Computed values

| Formula | System | Theory | Remark | Result |
|---|---|---|---|---|
| a free-standing (011) film of 8 cation layers cut from polar orthorhombic (Pca21) HfO2 | polar axis c, with 1 × (Cl⁻ added on the positive face and H⁺ added on the negative face) per 37 Å² cell | HSE06 on r2SCAN+rVV10 geometries | not checked against measurements; sensitive to the arrangement of H; the k-mesh can miss a band edge | electron affinity of the P+ face measured from the bulk E$_{C}$ 3.54 eV; χ (bulk CBM, P⁻ surface) 0.66 eV |
| melt-quenched amorphous InGaZnO$_{4}$ (quench rate 3 K/ps) | In atom (bonded to 6 O; 2.61 Å from the defect) at interstitial H (charge +1; as a hydroxyl; nearest metals Zn at 2.3 Å, Ga at 2.4 Å, Zn at 2.4 Å, In at 2.6 Å and Zn at 2.7 Å) | HSE06 on r2SCAN geometries | such values missed their lab check, which had only other elements; a learned potential made the glass | QCC C_Q for In-115 -92 MHz |